DFT results

DFT-r2SCAN run on BaCaMnO4 in Fmm2 (remark: doubtful) finished: harmonic mean of the directional hole effective masses = 1.348 m₀
MVS run on Pb₂CdBeTe₄ in P3m1, #156 finished: harmonic mean of the directional hole effective masses = 0.630 m₀
DFT-PBEsol run on CaN₆ in Fddd, #70 (remark: doubtful) finished: harmonic mean of the directional hole effective masses = 5.596 m₀
DFT-r2SCAN run on rhodochrosite (MnCO3) in R-3c, -2% uniaxial strain along [0001] (remark: doubtful) finished: harmonic mean of the directional hole effective masses = 3.446 m₀
DFT-r2SCAN run on Tl₆AlGaPtO₈ in F4̄3m, #216 (remark: doubtful) finished: harmonic mean of the directional hole effective masses = 1.573 m₀
r2SCAN+D3(BJ) run on ZrSn₄S₄Se₆ in P3m1, #156 finished: harmonic mean of the directional hole effective masses = 0.590 m₀, median photon energy of the optical transitions = 4.839 eV
PBEsol+D3 run on C4H7I2NS2 in Cc, at 5 GPa finished: harmonic mean of the directional hole effective masses = 1.664 m₀
r2SCAN+D3(BJ) run on Cu₂ZnCdGa₂S₆ in P1, #1, biaxial ε∥ = +2.4%, (001) plane finished: harmonic mean of the directional hole effective masses = 0.498 m₀, E(ε) − E(0) = 10.76 meV atom⁻¹, ⟨σ∥⟩ (tension positive) = 3.581 GPa